DFT results

At the SevenNet-0+D3(BJ) (machine-learned potential) level, Al substituting for Zn (site 2 of 2) in BeZnTe2 (Cm) (1 in 8) shows a substitutional energy of -0.13 eV.

According to PET-OMat-S (machine-learned potential), a Li substitutional on Ga (site 1 of 2) in monoclinic gallium sesquisulfide (Cc, #9) (1 out of 24) has a substitutional energy of 0.85 eV.

According to DFT (PBEsol), a Bi substitutional on Sn (next to 2 S and 4 Se) in Pb₄S₃Se₃Sn₂ (P1, #1) (1 out of 4) has a substitutional energy of 0.57 eV.

According to PET-OMat-S (machine-learned potential), Sn substituting for Sb (next to 3 Ag) in Ba2AgAuSb2 (P-6m2) (1 in 8) has a substitutional energy of 0.93 eV.

According to r2SCAN meta-GGA, a Se substitutional on F (site 3 of 3) in Ruddlesden-Popper F₇K₃Ni₂ (1 out of 14) (remark: not the ground state) has a substitutional energy of 6.18 eV.

According to AM05, Mg substituting for Ni in Ni3Pb2S2 (R-3m) (1 in 12) (remark: doubtful) has a substitutional energy of 0.12 eV.

According to r2SCAN meta-GGA, a Ga substitutional on Al (site 1 of 2) in Al₃Cu (I4/mmm, #139) (1 out of 24) has a substitutional energy of 0.10 eV.

At the r2SCAN+SOC level, a Cd substitutional on In (site 1 of 2) in In₃O₂Y₉ (P-3m1, #164) (1 out of 6) (remark: doubtful: it includes the strain energy of another functional's geometry) shows a substitutional energy of 0.67 eV.

According to DFT (PBEsol), a Cd substitutional on In in HInO₂ (P2₁3, #198) (1 out of 8) has a substitutional energy of 2.98 eV.

According to HSE06 hybrid DFT, a S substitutional on Te (site 2 of 5) in Ge₇Se₃SnTe₅ (Pm, #6) (1 out of 10) (remark: doubtful: it includes the strain energy of another functional's geometry) has a substitutional energy of -0.17 eV.

At the DFT (PBEsol) level, Sb substituting for W (11-fold site) in WAl4 (Cm) (1 in 6) shows a substitutional energy of 2.41 eV.

According to r2SCAN meta-GGA, a Fe substitutional on Hg in Cu₂HgSe₄Si (Pmn2₁, #31) (1 out of 4) has a substitutional energy of -0.04 eV.